VASP (PBE) gives Au on the Pd(100) seed (0.1 ML/s deposition at 400 K) an intralayer diffusion barrier of 0.601 eV, a barrier for diffusion down a step of 0.497 eV, a log₁₀ of the island number density in cm⁻² of 12.15, a bare seed fraction at 1 ML of 1.08 % and an atoms exchanged into the seed of 0.6 %.
PBE predicts that Pd/Pd(100) at 445 K and 0.01 ML/s has an intralayer diffusion barrier of 0.730 eV.